At the RPBE//r2SCAN+rVV10 level, the reaction O-AlMe2* + O3 → O-AlMe(OOOMe)* (oxidant's insertion; following O-H* + AlMe3 → O-AlMe2* + CH4; the grafted Al is bonded to one O and one OH of the surface) on hydroxylated α-Al2O3(0001), with 15.3 bridging OH per nm² (1.37 nm² cell) (remark: not checked against measurements; its electronic state is in doubt; the surface has already gained unpaired spins) shows an adsorption energy before reaction (negative if bound) of -0.45 eV.

According to r2SCAN+rVV10, a gain peak (mostly the antisymmetric stretch of H bonded to two Si) in the infrared difference spectrum (after less before, reacting groups only, field normal to the surface, 20 cm-1 line width) of the step SiH2Cl* → SiH* + HCl(g) (at two bonded surface atoms (Ge-SiH2Cl and Ge-H)) on otherwise H-covered Si(110) (1.3 nm² cell) (remark: the product may have lower forms) has a harmonic wavenumber of 1597 cm-1.

At the DFT (r2SCAN) level, an O atom (bonded to 2 In and 1 Ga; 2.94 Å from the defect) at interstitial H (charge +1; as a hydroxyl; nearest metals Ga at 2.3 Å, Ga at 2.5 Å, In at 3.2 Å, Ga at 3.4 Å and In at 3.5 Å) in amorphous InGaZnO4 (cooled at 270 K/ps) (remark: not checked against measurements; a learned potential made the glass; includes a lasting rearrangement of the glass; without the cell's charged background, about 0.2 eV higher per unit of positive charge; with the core hole its sign may differ) shows an initial-state O 1s binding-energy shift (relative to its element's mean in the defect-free film) of -0.08 eV and an initial-state O 1s binding-energy shift (relative to the same atom without the defect) of 0.02 eV.

At the DFT (r2SCAN) level, Cl-doped amorphous In-Zn-O (one Cl_O, In:Zn = 1:3) (charge +1, as a chloride ion, with Cl bonded to Zn at 2.26 Å, Zn at 2.42 Å, In at 2.65 Å, Zn at 2.66 Å, In at 2.77 Å) (remark: a learned potential made the glass) shows a highest harmonic wavenumber of the defect's atoms, with the host held of 271 cm-1 and a Bader charge of that Cl of -0.65 e.

According to hybrid DFT (HSE06), molybdenum at the boron position (Mo_B) in zincblende boron phosphide has a zero phonon line (electron capture at charge +1) of 1.21 eV, a relaxation energy (electron capture at charge +1) of 0.12 eV, a mean phonon energy (electron capture at charge +1) of 67 meV, a lower bound on the Huang Rhys factor (electron capture at charge +1) of 1.8, a classical barrier to nonradiative capture (electron capture at charge +1) of 2.49 eV and an emission peak if radiative (electron capture at charge +1) of 1.09 eV.

At the PBE0-D3(BJ)//ωB97X-D3(BJ) level, the EI fragmentation CaCl + e⁻ → Cl⁺ + Ca + 2e⁻ in the gas phase (remark: not checked against measurements) shows a thermochemical threshold energy at 0 K of 17.27 eV.

According to r2SCAN+rVV10, tetrakis(dimethylamido)hafnium adsorbed on a full inhibitor layer of ethanol (bound by EtOH → C2H5O* + ½ H2; 4.7 per nm²), less one molecule per cell, on bare copper(111) (1.48 nm² periodic slab model) (remark: the inhibitors move aside, over an unknown barrier) has a shortest distance from the molecule's N to the surface's Cu of 2.10 Å, a shortest distance from the molecule's Hf to an inhibitor's O of 2.15 Å, a height of the precursor's Hf above the undisturbed layer's top heavy atom of 0.7 Å and a net Bader charge of the adsorbed molecule of 0.09 e.

According to r2SCAN+rVV10, a surface N atom (bonded to 2 Si, and to Hf of the adsorbate; 1.5 Å below the adsorbate-free surface's top heavy atom) beside the adsorbed product of the step N-H* + HfI4 → N-HfI3* + HI on β-Si3N4(0001) surface with 6.0 NH2 and 6.0 NH groups per nm² (surface coverage 0.67 nm⁻²) (remark: the product may have lower forms) has a bond length N-Si of 1.71 Å and a bond length N-Hf (to the adsorbate) of 2.08 Å.

At the r2SCAN-D4/SMD//B3LYP-D4 with 12 explicit outer waters level, the aqueous equilibrium [WO2F(OH)2(H2O)]⁻ ⇌ [WO3F(OH)]²⁻ + H2O + H⁺ (remark: the same calculation in ωB97M-V/SMD missed its lab check; the method's mean absolute error on like measurements is 2.6 log units) shows a pKa at 25 °C of 8.9.

According to hybrid DFT (HSE06), H_i point defect near the interface of a-HfO2 on a-InGaZn4O7 (d = 5.8 Å from interface 2 into a-HfO2, bonding: 1 O (q = +1), 2 Hf (q = -1)) (remark: one site in one model; one charge is only metastable; its depth differs with its charge; this method missed its lab check) has a transition level above valence band of amorphous InGaZn4O7 (+1/0) of 5.99 eV, a transition level below conduction band of amorphous InGaZn4O7 (+1/0) of -3.51 eV, a transition level above valence band of amorphous HfO2 (+1/0) of 5.84 eV, a transition level below conduction band of amorphous HfO2 (+1/0) of -0.29 eV, a transition level above valence band of amorphous InGaZn4O7 (+1/-1) of 4.02 eV and a transition level below conduction band of amorphous InGaZn4O7 (+1/-1) of -1.55 eV.

At the r2SCAN+rVV10 level, Pca2_1 Hf0.5Zr0.5O2:(Gd,Ti) with 12.5% Gd and 6.25% Ti on the cation sublattice and 3.12% charge-compensating V_O on the O sublattice (zero stress, one Hf13Zr13Gd4Ti2O62 special quasirandom structure (SQS)) (remark: not checked against measurements; the polar phase is strongly distorted; 4f levels left out) shows a theoretical band gap (counting any defect levels) of 3.38 eV.

According to DD-PBE0 on HSE06 geometries, a carbon–carbon defect pair (C_O–C_O) in quartz (silica) [P3221, No. 154] (+1 charge state, S = 1/2, symmetry close to C1) (remark: this charge is never the stable one) has a net spin on all the C atoms of 0.58 electrons, a net spin on all the O atoms of 0.13 electrons and a net spin on all the Si atoms of 0.29 electrons.

According to TASK on r2SCAN geometries, SiGe (F-43m) with a substitutional bismuth concentration of 1.5×10²¹ cm⁻³ (6.25% of the silicon sublattice) (neutral dopants arranged periodically in an ordered alloy, fixed undoped r2SCAN cell, without spin-orbit interaction) (remark: the same calculation in HSE06 missed its lab check) has an optical effective mass (undoped host with as many electrons in rigid bands) of 0.383 m_e and a unscreened plasma energy (undoped host with as many electrons in rigid bands) of 2.30 eV.

According to ωB97M-V//ωB97X-D3(BJ), the gas-phase dissociation ZrEtCl⁻ → ZrCl + C2H5⁻ (remark: not checked against measurements; a ground state's spin is unsure) has a dissociation energy at 0 K of 4.09 eV.

According to optB88-vdW//rev-vdW-DF2, the conversion of adsorbed NiCl2 and adsorbed SiH3 into adsorbed NiCl and adsorbed SiH3Cl on Ni/Si-terminated NiSi(111) (remark: this method puts whole depositions too far uphill) has a reaction energy (each species adsorbed separately) of 0.54 eV.

At the ωB97M-V/SMD//B3LYP-D4 level, the second transition state in the aqueous cleavage of the Si-Si bond of Si(OH)3-SiH3 (a cluster model of silicon) by HF2⁻ (6 further explicit waters, etchant at 1 mol/L, associative path; at this point: Si-Si breaks and 2 H transfers) shows a Si-Si Wiberg bond order (bond to the leaving group) of 0.23, an intrinsic atomic orbital charge on the central Si of 1.91 e and an intrinsic atomic orbital charge on the leaving Si of -0.26 e.